DFT results

Q: What does DFT-r2SCAN give for Y2AlB2 [Cmmm, #65]?
A: The (ρλ)_max (worst transport axis) is 26.8 ×10⁻¹⁶ Ω m².

Task: estimate the DFT-r2SCAN result for La4NbN5 [I4, #79].
Answer: (ρλ)_max (worst transport axis) 24.9 ×10⁻¹⁶ Ω m²

Task: estimate the DFT-r2SCAN result for PaRhIn5 [P4/mmm].
Answer: (ρλ)_max (worst transport axis) 41.9 ×10⁻¹⁶ Ω m²

Q: What does DFT-r2SCAN give for Ni2GaSe2S [Cc, #9]?
A: The (ρλ)_max (worst transport axis) is 814 ×10⁻¹⁶ Ω m².